Computed values

When thermal ALD of RuAl on Al/Ru-terminated RuAl(110) from Ru(dmbd)(CO)3, then Al(CH3)3 (doses: 10 Pa for 2 s then 100 Pa for 10 s, with 5 s purges, dmbd: 2,3-dimethylbutadiene) is calculated with a mean-field microkinetic model on optB88-vdW//rev-vdW-DF2 (worse than guessing on published processes) (remark: this model missed its lab check; the model has no sink for the precursor's carbon, so any that stays limits growth; no growth of RuAl, with solid C favoured; that may be false, as this functional puts deposition too far uphill), the net Al growth per cycle (200 °C) is 0.0052 atoms/nm², the net Ru growth per cycle (200 °C) is 0.00 atoms/nm², the net Al growth per cycle (300 °C) is 0.00 atoms/nm², the net Ru growth per cycle (300 °C) is 0.00 atoms/nm², the net Al growth per cycle (400 °C) is 0.023 atoms/nm² and the net Ru growth per cycle (400 °C) is 0.00 atoms/nm².
When the acidic hydrolysis of the Si-Si bond of SiH2F-SiH3 (Si cluster model) by H3O⁺(aq) (3 further explicit waters, etchant at 1 mol/L, associative path) is calculated with r2SCAN-D4/SMD//B3LYP-D4 (remark: this method missed its lab check; no saddle was found, so a constrained structure stands in for it; probably too high, as the hydronium must stay beside the bond), the Gibbs energy of the first transition state relative to the separated reactants (Si-O forms, 25 °C) is 54.6 kJ/mol.
We ran ωB97M-V/SMD//B3LYP-D4 on the aqueous oxidation of the Si-C bond of Si(OSiH3)2(OH)-CH3 (a cluster model of a low-k organosilicate) by H2O2 (3 further explicit waters, etchant at 1 mol/L, multistep oxidation) (remark: this method missed its lab check; probably too high, as this functional overestimates saddles with a long O-O bond) and found that its electronic energy of the second transition state relative to the separated reactants (C-O forms, Si-C breaks, O-O breaks and H transfer) is 104.8 kJ/mol.
When the point defect N_i in wurtzite AlN (net spin 1 μB at charge 0 and 0 μB at charge -1) is calculated with DD-r2SCAN, the transition level above valence band (0/-1) is 3.23 eV and the transition level below conduction band (0/-1) is 3.41 eV.
We ran HSE06 on r2SCAN geometries on a Zn atom (bonded to 4 O at 1.91 to 2.11 Å) in amorphous ternary oxide containing gallium and zinc in a mole ratio of 5 to 1 (defect-free, quenched sample 7) (remark: such values missed their lab check; a learned potential made the glass) and found that its quadrupole coupling C_Q of ⁶⁷Zn is -27.0 MHz.
We ran DFT (r2SCAN) on an O atom (bonded to 2 In, 1 Ga and 1 Zn; 3.46 Å from the defect) at interstitial H (charge -1; as a hydroxyl; nearest metals In at 2.4 Å, In at 2.6 Å, Zn at 2.6 Å, Zn at 2.8 Å and Ga at 2.9 Å) in a-InGaZnO4 model prepared by cooling at 270 K/ps (remark: such values missed their lab check; a learned potential made the glass; it may ionize in a larger cell; metals trap two of the electrons, and in HSE06 such forms are almost never as stable as charge +1; includes a lasting rearrangement of the glass; the sign means little, as η is near 1) and found that its quadrupole coupling C_Q of ¹⁷O is -3.02 MHz and its field-gradient asymmetry η is 0.96.
When diamond (space group Fd-3m) doped with 1.56 at.% substitutional tin on carbon sites (2.8×10²¹ atoms/cm³) (periodic array of neutral dopants, at the undoped r2SCAN lattice, no spin-orbit coupling) is calculated with DFT (r2SCAN) (remark: not checked against measurements), the number of free carriers per dopant in the host's bands is 0.00.
We ran ωB97X-D3(BJ) on gaseous Ge(dmae)2 (name: bis(2-dimethylaminoethoxo)germanium) and found that its Ge-O distance (center to ligand) is 1.869 Å, its Ge-N distance (center to ligand) is 2.402 Å, its N-Ge-N angle is 151 degrees, its smallest N-Ge-O angle is 79 degrees, its largest N-Ge-O angle is 82 degrees and its O-Ge-O angle is 99 degrees.
We ran r2SCAN+rVV10 on the reaction O-H* + O-Mg(EtCp)* → (O)2Mg* + EtCpH (later ligand exchange; following O-H* + Mg(EtCp)2 → O-Mg(EtCp)* + EtCpH; the grafted Mg is bonded to one O and one OH of the surface) on non-crystalline SiO2 bearing 4.1 surface OH groups per nm² (1.45 nm² cell) (remark: one patch of a glass that a learned potential made) and found that its calculated gap of the thin slab with its surface states (before the step) is 3.78 eV and its calculated gap of the thin slab with its surface states (at the transition state) is 4.49 eV.
We ran TASK on r2SCAN geometries on chlorine-doped ZnSe (F-43m) with a dopant concentration of 3.4×10²⁰ atoms/cm³ (1.56% of the selenium replaced) (periodic array of neutral dopants, at the undoped r2SCAN lattice, no spin-orbit coupling) (remark: the same calculation in HSE06 missed its lab check) and found that its calculated change in the band gap on doping (between the host-like band edges) is -0.040 eV.
When H-decorated O vacancy near the interface of amorphous ZrO2 on amorphous Al2O3 (5.2 Å into the amorphous Al2O3 from interface 1) is calculated with hybrid DFT (HSE06) (remark: one site in one model; the passivant doesn't stay bonded at the defect; this method missed its lab check), the isotropic Al-27 hyperfine coupling of the atom with the most spin (charge state +2) is 475.7 MHz.
When near-interfacial O_i defect in an a-Al2O3/a-InGaZnO4 stack (6.0 Å into the amorphous InGaZnO4 from interface 2, bonded to 2 O at charge +2, bonded to 1 Ga + 3 In + 1 Zn at charge -2) is calculated with hybrid DFT (HSE06) (remark: one site in one model; includes a wider rearrangement of the stack; the defect moves or rebonds away from this site; not converged with the cell's size; this method missed its lab check), the transition level above valence band of amorphous InGaZnO4 (+2/0) is 1.20 eV, the transition level below conduction band of amorphous InGaZnO4 (+2/0) is 1.42 eV, the transition level above valence band of amorphous Al2O3 (+2/0) is 1.13 eV and the transition level below conduction band of amorphous Al2O3 (+2/0) is 4.31 eV.
When the point defect Pb_Zr in ordered Hf0.5Zr0.5O2 [P-1, no. 2] (an ordered alloy) is calculated with DD-RSH-CAM, the distance from the Pb atom to its nearest neighbour, O (charge 0) is 2.09 Å, the displacement of the Pb atom from the lattice site (charge 0) is 0.04 Å, the distance from the Pb atom to its nearest neighbour, O (charge -2) is 2.24 Å and the displacement of the Pb atom from the lattice site (charge -2) is 0.12 Å.
We ran DFT (r2SCAN) on cleavage along the (10-10) plane of hafnium boride HfB2 [P6/mmm, no. 191] (AlB2-type structure, cut between atomic planes 0.91 Å apart, with Hf outermost on one side and B on the other) (remark: not checked against measurements; r2SCAN probably overstates the clean faces' magnetism) and found that its relaxed work of separation (both faces together, in the 1×1 cell) is 8.50 J/m², its rigid work of separation (both faces together, unrelaxed) is 9.60 J/m², its peak traction (in rigid separation) is 58.9 GPa, its opening at the peak traction is 0.56 Å and its rigid work of separation per broken bond is 0.93 eV.
When Pt on Si's site next to Te on Si's site in diamond cubic Si [Fd-3m] (net spin 1 μB at charge +1 and 0 μB at charge 0) is calculated with HISS (remark: the spin is unsure; such values missed their lab check), the relaxation energy (charge +1, from the geometry of charge 0) is 0.20 eV, the Huang Rhys factor (charge +1, from the geometry of charge 0) is 14, the effective phonon energy (charge +1, along the +1/0 configuration coordinate) is 15 meV, the relaxation energy (charge 0, from the geometry of charge +1) is 0.18 eV, the Huang Rhys factor (charge 0, from the geometry of charge +1) is 13 and the effective phonon energy (charge 0, along the +1/0 configuration coordinate) is 14 meV.
We ran DFT (r2SCAN) on wurtzite-type GaN with magnesium substituted on 25% and tungsten on 8.33% of the cation sites (stress-free, one quasi-random Ga32Mg12W4N48 cell, lowest unconstrained path found for polarization reversal in 48 formula units) (remark: not checked against measurements) and found that its switching barrier is 105.1 meV per formula unit.